First-principles data

- 1.5-µm-thick AlSb layer doped at 1 × 10¹⁵ cm⁻³: PBE bands matched to HSE06, with golden-rule ionisation and PBE phonon scattering in an energy-diffusion equation electric field F at α_h = 10⁴ cm⁻¹ 0.346 MV/cm
- LaGa2 (P6/mmm): DFT-PBE magnetic moment 0.0 μB per atom
- CdTe grown at 700 °C (anion share 0.1) with P at a doping level of 10^17.9 cm⁻³: VASP (PBEsol) common logarithm of the number of holes per cubic centimeter 17.77, compensating charge density (log10 of the value in cm⁻³) 15.4, log₁₀ of the solubility C_sol in cm⁻³ 19.23, supersaturation (μ − μ_sat) -0.382 eV
- Ga4As3Sb system under study: VASP (HSE06, coarse mesh) coefficient of radiative recombination (B) 0.570 10⁻¹⁰ cm³/s, log10 of the direct electron-electron-hole Auger recombination coefficient -31.44 cm⁶/s, energy offset of the lowest satellite valley (X or L) 0.417 eV
- C2CdNa2O6 (R-3): DFT-r2SCAN hydrogenic donor binding energy 255.50 meV, orbit radius of a donor electron in the hydrogenic model 4.2 Å, static relative permittivity ε_r screening a point charge 7.6
- BMg3N3 (P6_3/m), H_i defect: the study of a defect in DD-RSH-CAM (on r²SCAN+rVV10's structures) H_i donor transition level below the CBM, calculated with DD-RSH-CAM 1.14 eV, DD-RSH-CAM acceptor transition level of the defect relative to the valence band maximum 2.66 eV, deepest defect level from the nearest band edge (DD-RSH-CAM) 1.14 eV
- CoN3Th2 (Immm): r²SCAN+rVV10 ΔH_f -1.5 eV per atom
- GaAs grown at 650 °C (anion share 0.1) with Be at a doping level of 10^16.91 cm⁻³: our DFT code (r²SCAN) (remark: an upper limit) compensating charge density (log10 of the value in cm⁻³) 12
- O12PbSn3Zn4 (P1): r²SCAN+rVV10 magnetic moment 0.0 μB per atom
- Na3BO3 (P21/c): an optimally tuned hybrid computed electronic band gap 7.6 eV
- (2 1 0)-oriented As2Nb2RhTc surface (P2_1/m): PET-MAD (on structures that it relaxed, not DFT) E_a(N2(g) dissociative adsorption, MLIP//MLIP) 0.00 eV, ΔE‡(N2* dissociation, MLIP//MLIP) 0.85 eV
- Cl6Na2Zr (R-3): DFT-HSE06 computed lowest direct bandgap 4.95 eV